{"formula": "triclinic Ba2Se3", "sg": "P-1, no. 2", "case": "(010) surface, 19.6 Å thick", "xc": "HISS", "ionization potential (IP) [eV]": 4.10}
{"formula": "triclinic MgGa2S2Te2", "sg": "P1, no. 1", "xc": "MACE-MPA-0 (machine-learned potential)", "modulus of rigidity (Hill average) [GPa]": 16.39, "polycrystalline Young's modulus (Hill) [GPa]": 42.14, "max. Γ phonon freq. (computed cell) [cm⁻¹]": 310.9, "Poisson's ratio from the Hill-averaged bulk and shear moduli": 0.286, "longitudinal sound velocity vl (polycrystalline) [km s⁻¹]": 3.668, "polycrystalline transverse sound velocity [km s⁻¹]": 2.010}
{"formula": "orthorhombic La3In2", "sg": "Immm, no. 71", "xc": "PET-OMat-S (machine-learned potential)", "modulus of rigidity (Hill average) [GPa]": 16.99, "polycrystalline Young's modulus (Hill) [GPa]": 44.33, "Poisson's ratio from the Hill-averaged bulk and shear moduli": 0.304, "longitudinal sound velocity vl (polycrystalline) [km s⁻¹]": 3.029, "polycrystalline transverse sound velocity [km s⁻¹]": 1.606, "Debye temperature from elastic constants [K]": 167.3}
{"formula": "rhombohedral Hf2VS6", "sg": "R-3, no. 148", "xc": "WC", "theoretical E_gap [eV]": 0.00}
{"formula": "tetragonal Sc2RhPd", "sg": "P4/mmm, no. 123", "case": "(110) surface, 11.3 Å thick", "xc": "r2SCAN", "surface energy σ [J m-2]": 1.44}
{"formula": "Ti2AlC MAX phase", "sg": "P63/mmc", "case": "Fe substituting for Al, 1 in 8", "xc": "r2SCAN", "electronic DOS in a window of about ±0.4 eV centered on the Fermi energy [states/eV per atom]": 0.469, "spin polarization ratio near the Fermi energy [%]": -2.62, "cell spin magnetic moment [Bohr magnetons]": 2.013, "maximum local spin moment [Bohr magnetons]": 2.985}
{"formula": "PdGeS3", "case": "Au_{Pd} in a sheet, sublattice concentration 1/4", "xc": "HSE06", "theoretical energy of the lowest unoccupied state relative to the highest occupied state [eV]": 0.000}
{"formula": "monoclinic Ca5Al4", "sg": "C2/m, no. 12", "case": "neutral v_{Al} (next to 1 Al), supercell of 36 atoms", "xc": "LDA", "electronic DOS in a window of about ±0.4 eV centered on the Fermi energy [states/eV per atom]": 0.747}
{"formula": "orthorhombic TaV2Si6", "sg": "C222, no. 21", "case": "Nb_{Ta}, sublattice concentration 1/4", "xc": "HSE06", "ΔE_sub [eV]": -0.24}
{"formula": "Ra2LaOsO6", "sg": "Fm-3m", "case": "(110) surface, 6.1 Å film", "xc": "PBEsol", "remark": "not the ground state", "magnetization M [μB per atom]": 0.30}
{"formula": "tetragonal Co4Pd4PtNi4", "sg": "I4/m, no. 87", "xc": "EAM (force field)", "Debye temperature from elastic constants [K]": 312.0}
{"formula": "monoclinic LaInZnTeSe2", "sg": "Pm, no. 6", "xc": "HSE06", "cell volume per atom [Å³/atom]": 32.8}